Simulation summary

[r²SCAN+rVV10 with PBEsol's Born charges and ε∞] Sr₅Zr₄O₁₃ [Cmc2₁, no. 36] (remark: not checked against measurements): static permittivity (at 0 K) = 29.1